Calculated properties

Y2Ni3TlGe4 (P-4m2) was studied in PET-OMat-S (machine-learned potential), where its average volume per atom equals 17.8 Å³ per atom.

Within DFT (r2SCAN), Cd2TaNbO7 (Cm) is found to have a threshold energy for strong absorption (10 per micrometer) of 4.228 eV, a reflectance R at λ = 589 nm of 11.77 %, a real refractive index (589 nm) of 2.045, an extinction coefficient at 589 nm of 0.000, a real refractive index (193 nm) of 2.228 and an extinction coefficient at 193 nm of 0.793.

A (001) slab of Ni6Cu5Al (Immm) (film thickness 10.7 Å) was studied in r2SCAN+rVV10, where its DOS near EF (about ±0.2 eV) equals 0.925 states/eV per atom.

A neutral V_Pt center (site 2 of 4) in CaLa3Pt8 (R3m) (cell size N_atoms = 48) was studied in hybrid DFT (HSE06), where its DOS near EF (about ±0.4 eV) equals 0.421 states/eV per atom.